{"formula": "double perovskite Ca2LaTaO6", "xc": "r2SCAN+D3(BJ)-ATM", "remark": "doubtful: it includes the strain energy of another functional's geometry", "E_f [eV per atom]": -3.42}
{"formula": "In2Ga2NAs3", "sg": "Cm, #8", "xc": "r2SCAN meta-GGA", "mean shortest distance from Ga to any other atom [angstrom]": 1.977, "mean shortest distance from In to any other atom [angstrom]": 2.436}
{"formula": "BaAlGaSe4", "sg": "Ama2, #40", "case": "-3% uniaxial deformation along [001]", "xc": "DD-RSH-CAM", "theoretical smallest direct gap [eV]": 4.106}
{"formula": "VFeRhPt", "sg": "Pmmm, #47", "xc": "DFT-LDA", "remark": "doubtful: it includes the strain energy of another functional's geometry", "E_f [eV per atom]": -0.33}
{"formula": "Ba2Fe2Rh2BiAs3", "sg": "C2", "xc": "r2SCAN+rVV10", "E_f [eV per atom]": -0.53}
{"formula": "KGeO6I", "sg": "P312", "case": "-1.2% uniaxial strain along [1-100]", "xc": "r2SCAN+D3(BJ)", "static dielectric constant": 6.7}
{"formula": "AgCuZnAl", "sg": "P4mm, #99", "xc": "PET-OMat-S (machine-learned potential)", "remark": "doubtful: it relaxed to a cell whose proportions differ from the given one's by over 8%", "bulk elastic modulus [GPa]": 97}
{"formula": "SrAg2PbS4", "sg": "I-42m, #121", "case": "-1.5% uniaxial deformation along [100]", "xc": "DFT (PBEsol)", "average volume per atom [Å³ per atom]": 22.6}
{"formula": "ordered HgS0.4Se0.6", "sg": "Imm2, #44", "xc": "PET-MAD-S 1.6 (machine-learned potential)", "average volume per atom [Å³ per atom]": 28.3}
{"formula": "Ra2LaAsO6", "sg": "Fm-3m, #225", "xc": "r2SCAN meta-GGA", "static dielectric constant": 21.3}
{"formula": "Nb2Se5", "sg": "C2/c, #15", "xc": "DFT-LDA", "remark": "doubtful: it includes the strain energy of another functional's geometry", "E_f [eV per atom]": -0.49}
{"formula": "Cu3Ni3Sn2", "sg": "Fmmm, #69", "case": "(100) biaxial strain, ε = +1.5%", "xc": "OFR2", "theoretical band-gap energy [eV]": 0.00}